Crystal; Space group; Functional; Remark; Result
tetragonal Sr1 Te2; #140; PBEsol; doubtful: differences from other cells or methods may come from unequal k-meshes, smearings or other settings; "linear CTE α_avg (300 K) 18.09 10⁻⁶/K; linear thermal expansion coefficient perpendicular to the c axis at room temperature 9.148 10⁻⁶/K; α_c at room temperature 35.96 10⁻⁶/K; Grüneisen parameter at room temperature 1.618"
cubic Ag1 Bi1 Br6 Fr2; #225; PBEsol; -; B_0 27 GPa
orthorhombic Ca1 Ge1 Mg1; #62; HSE06; -; computed minimum direct band gap 0.412 eV
tetragonal Cd1 Na1 Rb1 Te2; #119; r²SCAN+D3(BJ); -; average volume per atom 34.0 Å³/atom
hexagonal Pt1 Sc1 Zn1; #189; PET-MAD-S 1.6 (machine-learned potential); -; average volume per atom 17.2 Å³/atom
monoclinic ordered TiS0.5Se0.5Te; #6; r²SCAN+rVV10; -; N(E) within ~0.2 eV of E_F 0.321 states/eV per atom
orthorhombic Ir1 N2 Pb2 Rh1; #47; PBEsol; without LO-TO splitting; maximum zone-center phonon frequency (no LO-TO splitting) 862 cm^-1
Zn2SiGeSb4; I-4; r²SCAN; -; average volume per atom 28.0 Å³/atom